Calculated properties

With HSE06-D3(BJ)//r2SCAN+rVV10 with a CCSD(T) cluster correction, we obtain for the etch step (*O)2SiF2 + H(g) → (*O)SiHF2 + *O• (H• breaking the Si-O back bond, from the Si side; once the site has reacted with 1 HF) on hydroxylated low-cristobalite SiO2(101) with 4.9 non-geminal silanols per nm² (1.63 nm² supercell) (remark: not checked against measurements) a reactant adsorption energy before reaction (negative means binding) of -0.03 eV and an energy of the product relative to the separated reactants of 1.96 eV.

Calculations on the reaction SiH3Cl(g) → SiH3* + Cl* (dissociative adsorption) at the two atoms of one dimer (bare Si and bare Si) on otherwise H-saturated Si(001)(2×1) (2.36 nm² supercell) with HSE06-D3(BJ)//r2SCAN+rVV10 (remark: not checked against measurements) yield a reactant adsorption energy (negative if bound) of -0.61 eV and an E(product) − E(separated reactants) of -2.61 eV.